First-principles data

At the r2SCAN+rVV10 level, WCl5 adsorbed on a full inhibitor layer of acetic acid (bound by AcOH + NH2* → C2H3O2* + NH3; 4.3 per nm²), less one molecule per cell, on amorphous Si<sub>3</sub>N<sub>4</sub> with 4.3 NH<sub>2</sub> and 4.3 NH per 100 Å² of surface (simulation cell cross-section 1.16 nm²) (remark: one patch of a glass that a learned potential made; the slab has a lower form) shows a shortest distance from the molecule's W to an inhibitor's O of 2.08 Å, a height of the precursor's W above the undisturbed layer's top heavy atom of 1.4 Å and a net Bader charge of the adsorbed molecule of -0.10 e.